r2SCAN run on B-doped wurtzite Ga0.75Sc0.25N with B on 16.7% of cation sites, fully relaxed, single Ga28Sc12B8N48 SQS, single domain (remark: the same calculation in r2SCAN+rVV10 missed its lab check) finished: piezoelectric constant d33 = 8.5 pm/V, piezoelectric constant d31 = -3.6 pm/V, piezoelectric constant d15 = -2.1 pm/V, piezoelectric constant d33,f of a clamped film (along c) = 5.24 pm/V
PBEsol run on polar orthorhombic (Pca21) ZrO2 with Lu on 3.12% of the cation sites and Nb on 3.12% of the cation sites, stress-free, one quasi-random Zr30LuNbO64 cell, single domain, axis 1 the long one and 3 along the polarization as counted from fluorite (remark: not checked against measurements) finished: piezoelectric constant d33 = -2.4 pm/V, piezoelectric constant d31 = -2.8 pm/V, piezoelectric constant d32 = -3.0 pm/V, piezoelectric constant d15 = -3.3 pm/V, piezoelectric constant d24 = 9.9 pm/V, piezoelectric constant d33,f of a clamped film (along c) = -4.33 pm/V
r²SCAN+rVV10 run on Er-doped wurtzite AlN with Er on 33.3% of cation sites, fully relaxed, single Al32Er16N48 SQS, single domain (remark: this method missed its lab check) finished: piezoelectric constant d33 = 16.7 pm/V, piezoelectric constant d31 = -7.1 pm/V, piezoelectric constant d15 = -4.6 pm/V, piezoelectric constant d33,f of a clamped film (along c) = 9.02 pm/V
PBEsol run on wurtzite ZnO with Na on 8.33% of the cation sites and Y on 8.33% of the cation sites, stress-free, one quasi-random Zn40Na4Y4O48 cell, single domain (remark: the same calculation in r2SCAN+rVV10 missed its lab check) finished: piezoelectric constant d33 = 22.0 pm/V, piezoelectric constant d31 = -10.0 pm/V, piezoelectric constant d15 = -15.4 pm/V, piezoelectric constant d33,f of a clamped film (along c) = 9.69 pm/V
LDA run on Pca2₁ HfO2 with La on 6.25% and Mo on 3.12% of the cation sites, zero stress, single Hf29La2MoO64 SQS, single domain, axis 1 ∥ long axis, axis 3 ∥ P (fluorite reference) (remark: not checked against measurements) finished: piezoelectric constant d33 = -3.2 pm/V, piezoelectric constant d31 = -2.7 pm/V, piezoelectric constant d32 = -1.5 pm/V, piezoelectric constant d15 = -2.0 pm/V, piezoelectric constant d24 = 8.5 pm/V, piezoelectric constant d33,f of a clamped film (along c) = -4.60 pm/V
r²SCAN+rVV10 run on Hf0.5Zr0.5O2 (polar orthorhombic, Pca2_1) co-doped with Al on 6.25% and Gd on 6.25% of cation sites, with charge-compensating vacancies on 3.12% of the O sublattice, zero stress, single Hf14Zr14Al2Gd2O62 SQS, single domain, axis 1 ∥ long axis, axis 3 ∥ P (fluorite reference) (remark: not checked against measurements; uncertain, as one strain is very soft; functionals disagree widely) finished: piezoelectric constant d33 = -7.5 pm/V
LDA run on Pca21-phase HfO2 in which Ce fills adjacent cation planes normal to b in turn, on 12.5% of the cation sites, fully relaxed Hf28Ce4O64 supercell, single-domain, x_1 along the long axis and x_3 along P, with P referenced to fluorite (remark: not checked against measurements) finished: piezoelectric constant d33 = -4.1 pm/V, piezoelectric constant d31 = -0.5 pm/V, piezoelectric constant d32 = -1.1 pm/V, piezoelectric constant d15 = -0.8 pm/V, piezoelectric constant d24 = 8.7 pm/V, piezoelectric constant d33,f of a clamped film (along c) = -4.66 pm/V
HSE06 run on Li-V co-doped wurtzite AlN with 4.17% Li and 4.17% V on the cation sites, fully relaxed, single Al44Li2V2N48 SQS, single domain (remark: the same calculation in r2SCAN+rVV10 missed its lab check) finished: piezoelectric constant d33 = 6.4 pm/V, piezoelectric constant d31 = -2.4 pm/V, piezoelectric constant d15 = -2.3 pm/V, piezoelectric constant d33,f of a clamped film (along c) = 4.79 pm/V
HSE06 run on Li-In co-doped wurtzite ZnO with 25% Li and 25% In on the cation sites, fully relaxed, single Zn24Li12In12O48 SQS, single domain (remark: the same calculation in r2SCAN+rVV10 missed its lab check) finished: piezoelectric constant d33 = 34.4 pm/V, piezoelectric constant d31 = -13.2 pm/V, piezoelectric constant d15 = -13.4 pm/V, piezoelectric constant d33,f of a clamped film (along c) = 17.07 pm/V
r2SCAN run on Pca2₁ ZrO2 with Sr on 3.12% and Mo on 3.12% of the cation sites, zero stress, single Zr30SrMoO64 SQS, single domain, axis 1 ∥ long axis, axis 3 ∥ P (fluorite reference) (remark: not checked against measurements) finished: piezoelectric constant d33 = -3.4 pm/V, piezoelectric constant d31 = -14.0 pm/V, piezoelectric constant d32 = -3.3 pm/V, piezoelectric constant d15 = -7.7 pm/V, piezoelectric constant d24 = 9.3 pm/V, piezoelectric constant d33,f of a clamped film (along c) = -6.82 pm/V
LDA run on Sr-Ti co-doped wurtzite AlN with 25% Sr and 25% Ti on the cation sites, fully relaxed, single Al24Sr12Ti12N48 SQS, single domain (remark: the same calculation in r2SCAN+rVV10 missed its lab check) finished: piezoelectric constant d33 = 17.2 pm/V, piezoelectric constant d31 = -5.7 pm/V, piezoelectric constant d15 = -4.7 pm/V, piezoelectric constant d33,f of a clamped film (along c) = 10.87 pm/V
HSE06 run on Pca21-phase ZrO2 containing Ge on 12.5% of the cation sites, the dopants grouped on adjacent sites, fully relaxed Zr28Ge4O64 supercell, single-domain, x_1 along the long axis and x_3 along P, with P referenced to fluorite (remark: not checked against measurements; uncertain, as one strain is very soft) finished: piezoelectric constant d33 = -3.5 pm/V, piezoelectric constant d31 = -8.2 pm/V, piezoelectric constant d32 = -0.9 pm/V, piezoelectric constant d15 = -15.7 pm/V, piezoelectric constant d24 = 6.2 pm/V
r2SCAN run on Mg-Hf co-doped wurtzite Al0.75Sc0.25N with 2.08% Mg and 2.08% Hf on the cation sites, fully relaxed, single Al34Sc12HfMgN48 SQS, single domain (remark: the same calculation in r2SCAN+rVV10 missed its lab check) finished: piezoelectric constant d33 = 14.6 pm/V, piezoelectric constant d31 = -5.4 pm/V, piezoelectric constant d15 = -2.6 pm/V, piezoelectric constant d33,f of a clamped film (along c) = 8.98 pm/V
r2SCAN run on yttrium-doped wurtzite Zn0.67Mg0.33O (4.17% of the cation sites) with 2.08% compensating cation vacancies, fully relaxed, single Zn29Mg16Y2O48 SQS, single domain (remark: the same calculation in r2SCAN+rVV10 missed its lab check) finished: piezoelectric constant d33 = 19.2 pm/V, piezoelectric constant d31 = -7.9 pm/V, piezoelectric constant d15 = -8.9 pm/V, piezoelectric constant d33,f of a clamped film (along c) = 9.79 pm/V
HSE06 run on wurtzite AlN with In on 4.17% of the cation sites and Lu on 4.17% of the cation sites, stress-free, one quasi-random Al44In2Lu2N48 cell, single domain (remark: the same calculation in r2SCAN+rVV10 missed its lab check) finished: piezoelectric constant d33 = 6.2 pm/V, piezoelectric constant d31 = -2.6 pm/V, piezoelectric constant d15 = -2.9 pm/V, piezoelectric constant d33,f of a clamped film (along c) = 4.54 pm/V
HSE06 run on polar Pca2₁ HfO2 containing Al on 6.25% of cation sites together with compensating O-site vacancies on 1.56% of O sites, zero stress, single Hf30Al2O63 SQS, single domain, axis 1 ∥ long axis, axis 3 ∥ P (fluorite reference) (remark: not checked against measurements) finished: piezoelectric constant d33 = -1.4 pm/V, piezoelectric constant d31 = -5.5 pm/V, piezoelectric constant d32 = -1.5 pm/V, piezoelectric constant d15 = -5.9 pm/V, piezoelectric constant d24 = 9.6 pm/V, piezoelectric constant d33,f of a clamped film (along c) = -3.04 pm/V